Formula	Symmetry	Theory	Result
tetragonal TaAs (tantalum arsenide)	I41md	r2SCAN meta-GGA	mean Bader basin volume V_Bader of Ta 15.1 Å³; mean Bader basin volume V_Bader of As 19.6 Å³
monoclinic RbPO3 (rubidium metaphosphate)	P21/c	r2SCAN meta-GGA	mean Bader basin volume V_Bader of Rb 27.0 Å³; mean Bader basin volume V_Bader of P 3.0 Å³; mean Bader basin volume V_Bader of O 17.7 Å³
orthorhombic C13H12ClCuN9S	Cmc21	r2SCAN+rVV10	mean Bader basin volume V_Bader of Cu 10.6 Å³; mean Bader basin volume V_Bader of C 9.0 Å³; mean Bader basin volume V_Bader of N 13.8 Å³; mean Bader basin volume V_Bader of H 4.7 Å³; mean Bader basin volume V_Bader of S 31.5 Å³; mean Bader basin volume V_Bader of Cl 34.1 Å³
hexagonal Zr4AlC2Se	P-6m2	r2SCAN meta-GGA	mean Bader basin volume V_Bader of Zr 13.9 Å³; mean Bader basin volume V_Bader of Al 26.8 Å³; mean Bader basin volume V_Bader of C 15.1 Å³; mean Bader basin volume V_Bader of Se 23.3 Å³
trigonal Sr3Mn2Cu2Sb4	P-3m1	r2SCAN+rVV10	mean Bader basin volume V_Bader of Sr 19.9 Å³; mean Bader basin volume V_Bader of Mn 17.0 Å³; mean Bader basin volume V_Bader of Cu 20.1 Å³; mean Bader basin volume V_Bader of Sb 39.6 Å³
orthorhombic SrCaPdCu	Amm2	r2SCAN meta-GGA	mean Bader basin volume V_Bader of Sr 21.4 Å³; mean Bader basin volume V_Bader of Ca 16.3 Å³; mean Bader basin volume V_Bader of Pd 35.3 Å³; mean Bader basin volume V_Bader of Cu 29.4 Å³
monoclinic RbLaSiSe4	P21	r2SCAN+rVV10	mean Bader basin volume V_Bader of Rb 28.9 Å³; mean Bader basin volume V_Bader of La 22.0 Å³; mean Bader basin volume V_Bader of Si 7.8 Å³; mean Bader basin volume V_Bader of Se 37.5 Å³
hexagonal Sc2Ni12P7	P-6	r2SCAN meta-GGA	mean Bader basin volume V_Bader of Sc 10.3 Å³; mean Bader basin volume V_Bader of Ni 10.4 Å³; mean Bader basin volume V_Bader of P 14.4 Å³
monoclinic Cs2YGaBr6	P21/c	r2SCAN+rVV10	mean Bader basin volume V_Bader of Cs 40.9 Å³; mean Bader basin volume V_Bader of Y 14.6 Å³; mean Bader basin volume V_Bader of Ga 22.3 Å³; mean Bader basin volume V_Bader of Br 42.0 Å³
Rb3La3US8	R-3m	r2SCAN+rVV10	mean Bader basin volume V_Bader of Rb 28.8 Å³; mean Bader basin volume V_Bader of La 21.7 Å³; mean Bader basin volume V_Bader of U 19.9 Å³; mean Bader basin volume V_Bader of S 35.4 Å³
triclinic C8H21Cl2NOPdS2	P-1	r2SCAN+rVV10	mean Bader basin volume V_Bader of N 9.4 Å³; mean Bader basin volume V_Bader of H 5.7 Å³; mean Bader basin volume V_Bader of Pd 19.6 Å³; mean Bader basin volume V_Bader of C 9.1 Å³; mean Bader basin volume V_Bader of O 20.4 Å³; mean Bader basin volume V_Bader of S 21.2 Å³
cubic TiVMoRh	F-43m	r2SCAN meta-GGA	mean Bader basin volume V_Bader of Ti 9.3 Å³; mean Bader basin volume V_Bader of V 10.4 Å³; mean Bader basin volume V_Bader of Mo 18.0 Å³; mean Bader basin volume V_Bader of Rh 19.7 Å³
cubic VMn2Ru	F-43m	r2SCAN meta-GGA	mean Bader basin volume V_Bader of V 10.6 Å³; mean Bader basin volume V_Bader of Mn 12.3 Å³; mean Bader basin volume V_Bader of Ru 19.4 Å³
triclinic Li3V5O10	P-1	r2SCAN+U	mean Bader basin volume V_Bader of Li 3.0 Å³; mean Bader basin volume V_Bader of V 7.6 Å³; mean Bader basin volume V_Bader of O 13.4 Å³
C30H28CuN8O6S2	P-1	r2SCAN+rVV10	mean Bader basin volume V_Bader of Cu 9.4 Å³; mean Bader basin volume V_Bader of C 10.0 Å³; mean Bader basin volume V_Bader of O 17.1 Å³; mean Bader basin volume V_Bader of N 12.3 Å³; mean Bader basin volume V_Bader of H 6.1 Å³; mean Bader basin volume V_Bader of S 33.7 Å³
monoclinic Ti9Te16	P2/m	r2SCAN+rVV10	mean Bader basin volume V_Bader of Ti 11.1 Å³; mean Bader basin volume V_Bader of Te 35.0 Å³